Computed values

We ran r2SCAN on the 193Ir Mössbauer spectrum of Hf2RuIr [Cmcm] and found that its isomer shift against Ir metal (Ir) is 1.82 mm/s. We ran r2SCAN on Y3ZrIr4 [P4/mmm] and found that its bulk modulus is 151 GPa. When C14H28CoN2O12 [P-1] is calculated with r2SCAN+U+rVV10, the elastic constant (C24) is 0.6 GPa, the elastic constant (C25) is -5.2 GPa, the elastic constant (C26) is 4.0 GPa, the elastic constant (C34) is -24.2 GPa, the elastic constant (C35) is -11.8 GPa and the elastic constant (C36) is 8.4 GPa. We ran r2SCAN on Ag4ZnGa4 [I4/mmm] and found that its field gradient Vzz (Ag) is 1.25 ×10²¹ V/m², its field gradient's asymmetry (Ag) is 0.41, its field gradient Vzz (Zn) is -1.92 ×10²¹ V/m², its field gradient's asymmetry (Zn) is 0.00, its quadrupole coupling size (Zn) is 5.67 MHz and its highest NQR line (Zn) is 1.70 MHz. We ran r2SCAN on Sc4Ru3Ge [R-3m] and found that its interband ε2 (0.5 eV) is 64, its interband ε2 (0.75 eV) is 52, its interband ε2 (1 eV) is 44, its interband ε2 (1.25 eV) is 29, its interband ε2 (1.5 eV) is 22 and its interband ε2 (2 eV) is 14. We ran r2SCAN+U on Sr3BiMn2Ti2O12 [C2/m] and found that its bulk modulus is 182 GPa. We ran r2SCAN on CeCm4O10 [I4/mmm] and found that its unscreened plasma energy of free electrons is 1.85 eV, its least unscreened plasma energy over polarisations is 1.05 eV, its lowest plasmon is 15.61 eV, its sunlight absorbed by an opaque piece is 74 %, its daylight through a 10 nm film is 68 % and its width of hyperbolic range is 0.00 eV. When GaOF [Fddd] is calculated with r2SCAN+SOC, the valence spin splitting is 0.00 meV, the valence spin splitting coefficient α is 0.00 eV Å, the conduction spin splitting is 0.00 meV and the conduction spin splitting coefficient α is 0.00 eV Å. We ran r2SCAN+rVV10 shifted to the HSE06 gap on Li3CeCl7 [Cm] and found that its theoretical onset above band gap is 0.05 eV, its onset of direct absorption at 10 per μm is 2.82 eV, its direct absorption at 589 nm is 0.00 per μm and its efficiency of an ideal solar cell 0.5 μm thick by direct absorption is 10.3 %. When Fr2KScCl6 [Fm-3m] is calculated with r2SCAN+rVV10 shifted to the HSE06 gap, the refractive index at long wavelengths is 1.69, the electronic permittivity is 2.85, the refractive index at 589 nm is 1.71, the Abbe number is 41, the onset of direct absorption at 1 per μm is 5.87 eV and the theoretical onset above band gap is 0.18 eV. When FePd9Bi2 [P4/mmm] is calculated with r2SCAN, the field gradient Vzz (Fe) is -1.03 ×10²¹ V/m², the field gradient's asymmetry (Fe) is 0.00, the field gradient Vzz (Bi) is 3.55 ×10²¹ V/m², the field gradient's asymmetry (Bi) is 0.00, the quadrupole coupling size (Bi) is 36.2 MHz and the highest NQR line (Bi) is 6.04 MHz. When C7H14MnO12 [P-1] is calculated with r2SCAN+U+rVV10, the electron mass (at 5° from a) is 7.8 m_e and the electron mass (at 9° from the normal to the ab plane) is 40 m_e. We ran r2SCAN on Na3BiSc2Se6 [C2/m] and found that its mean Bader basin volume (Na) is 9.7 Å³, its mean Bader basin volume (Bi) is 22.6 Å³, its mean Bader basin volume (Sc) is 11.0 Å³ and its mean Bader basin volume (Se) is 36.4 Å³. We ran r2SCAN on K3Na2NpO6 [C2/m] and found that its distance to the next valence band is 0.00 eV. When BiCu2VO6 [P-1] is calculated with r2SCAN, the elastic constant (C44) is 52.3 GPa, the elastic constant (C55) is 29.0 GPa, the elastic constant (C66) is 30.3 GPa, the elastic constant (C14) is -6.3 GPa, the elastic constant (C15) is -3.4 GPa and the elastic constant (C16) is -0.4 GPa. When ScZr2GaC [P4/mmm] is calculated with r2SCAN, the states at the Fermi level per eV per atom of its element (Sc 3d) is 0.49, the states at the Fermi level per eV per atom of its element (Zr 4d) is 0.74, the states at the Fermi level per eV per atom of its element (Ga 4s) is 0.001, the states at the Fermi level per eV per atom of its element (Ga 4p) is 0.020 and the states at the Fermi level per eV per atom of its element (C 2p) is 0.054.